a free-standing (001) film of 6 cation layers cut from monoclinic (P21/c) HfO2, 2×1 cell, bare, doped with 1 Ta for Hf and 1 N for O per 53 Å² cell, dopants in the second cation layer by r2SCAN+rVV10 (remark: not checked against measurements) → mean effective coordination number (ECoN) of Ta 5.7, average Ta bond length 2.024 Å, mean Bader charge qB of tantalum 2.87 e, mean cation coordination number of N 4, average N bond length 2.160 Å, mean Bader charge qB of nitrogen -1.64 e